β-Si3N4(0001) with 6.0 NH2 and 6.0 NH per nm², N atom (in C4H12NSi; bonded to 2 C and Si) of the adsorbed product of the step N-H* + SiH2(NEt2)2 → N-SiH2(NEt2)* + HNEt2, coverage 0.67 per nm² | r2SCAN on r2SCAN+rVV10 geometries (remark: the product may have lower forms) | ground-state q_Bader(N) -1.54 e | final-state Bader charge of N, including the core-hole charge -1.33 e | screening electrons gained by the adsorbate with the core hole (Bader count, which overstates charge transfer) 0.12
Ge substituting for Ti in amorphous TiN, mean over sites | PBEsol on r2SCAN geometries (remark: not checked against measurements; a learned potential made the glass; some hops don't start from their lowest state; sites were chosen for an easy hop of the host's atom) | jump barrier into an adjacent titanium vacancy 0.84 eV
scission of surface-bound Si(CH₃)(OH) into surface-bound SiCH₃ and OH on W(110) | harmonic transition-state theory on rev-vdW-DF2 (remark: this method missed its lab check on barriers) | lg(k_fwd/s⁻¹) at 200 °C 11.1 | lg(k_fwd/s⁻¹) at 300 °C 11.4 | lg(k_fwd/s⁻¹) at 400 °C 11.7 | common logarithm of the rate constant of the back reaction in s⁻¹ per site, at 300 °C and unit coverages 4.6
scission of surface-bound Mo(PF₃)₆ into surface-bound Mo(PF₃)₅ and PF₃ on Mo(110) | harmonic transition-state theory on r2SCAN+rVV10//rev-vdW-DF2 (remark: the same calculation in rev-vdW-DF2 missed its lab check on barriers; only an estimate, as no saddle converged; a reactant or product has no intact minimum; further bonds break past the saddle) | lg(k_fwd/s⁻¹) at 200 °C 2.8 | lg(k_fwd/s⁻¹) at 300 °C 4.5 | lg(k_fwd/s⁻¹) at 400 °C 5.6 | log10 of the fraction of gas-phase collisions with the surface that lead to reaction at 300 °C -8.5
gas-phase dissociation AlMe(OH)2 → Al(OH)2 + CH3 | ωB97M-V//ωB97X-D3(BJ) (remark: not checked against measurements) | bond dissociation energy D_0 3.70 eV
F atom loss from gaseous CFCl to form CCl | ωB97M-V//ωB97X-D3(BJ) (remark: not checked against measurements) | bond dissociation energy D_0 5.02 eV
an O vacancy with added 2 H near the interface of amorphous Al2O3 on amorphous SiO2, 0.6 Å into the amorphous Al2O3 from interface 1 | HISS (remark: one site in one model; includes a wider rearrangement of the stack; the same calculation in HSE06 missed its lab check) | thermodynamic charge-state transition energy (+2/0) measured from the valence band top of amorphous Al₂O₃ 3.82 eV
dissociative (e,2e) reaction of gas-phase TaF₂Cl₃ leading to neutral TaF₂Cl₂ and the Cl⁺ ion | ωB97M-V//ωB97X-D3(BJ) (remark: not checked against measurements) | thermochemical reaction threshold ΔE(0 K) 16.92 eV
gas-phase dissociation Ti(OtBu)2 → Ti(OtBu) + OtBu | B2GP-PLYP-D3(BJ)//ωB97X-D3(BJ) (remark: not checked against measurements; a ground state's spin is unsure; spin-contaminated) | bond dissociation energy D_0 5.29 eV
gas-phase reaction FeCp2 + H2O → FeCp(OH) + CpH | PBE0-D3(BJ) (remark: not checked against measurements; the products need a change of spin; the barrier from the reactants' complex may be much higher) | enthalpy of activation at 298 K (one step, relative to separated reactants) 179.5 kJ mol⁻¹ | entropy of the transition state relative to the separated reactants at 298 K and 1 bar, single step -110 J/(mol K)
P2 adsorbed on Al/Co-terminated CoAl(110) | optB88-vdW//rev-vdW-DF2 (remark: the same calculation in rev-vdW-DF2 missed its lab check) | formation energy ΔEf with respect to gaseous PH₃ and H₂ -2.26 eV
bixbyite indium oxide (space group Ia3̄, No. 206), oxygen divacancy, net spin 1 μB at charge +3 and 0 μB at charge +2, in a metastable form at charge +3 | HSE06 (remark: one charge is never the lowest (negative U); the pair isn't bound at some charges) | mass-weighted atomic displacement between the relaxed +3 and +2 charge states 3.06 amu^½ Å | largest atomic displacement between the +3 and +2 charge states 0.24 angstrom
dehydrated a-SiO₂ (1.4 free OH nm⁻², strained and exposed Si), GeH4 adsorbed, 1.45 nm² cell, gas at 10 Pa | transition-state theory on HSE06-D3(BJ)//r2SCAN+rVV10 (remark: not checked against measurements; one patch of a glass that a learned potential made; the slab has a lower form) | log10 of the fractional coverage of physisorbed or chemisorbed intact molecules in equilibrium with the gas at 250 °C, not counting reactions -6.8
Al3Zr (space group I4/mmm), off-center O on Al's site, the 4c Al site, D023 structure | RPBE + defect scattering theory (remark: not checked against measurements) | average residual resistivity per at.% over crystal directions, dilute limit 46.0 μΩ cm per at.%
SiGe (space group F-43m) doped with 7.3×10²⁰ cm⁻³ Tl occupying 3.12% of the Si sublattice, ordered alloy, periodic array of neutral dopants, at the undoped r2SCAN lattice | r2SCAN (remark: not checked against measurements) | mean Δa/a0 (free cell) 0.334 % | dopant lattice expansion coefficient β = (Δa/a)/N 4.57 Å³ | calculated change in Eg due only to the lattice strain from the dopants 0.015 eV
GaAs (space group F-43m) doped with 3.4×10²⁰ cm⁻³ N occupying 1.56% of the As sublattice, periodic array of neutral dopants, at the undoped r2SCAN lattice | r2SCAN (remark: not checked against measurements) | calculated change in Eg due only to the lattice strain from the dopants 0.078 eV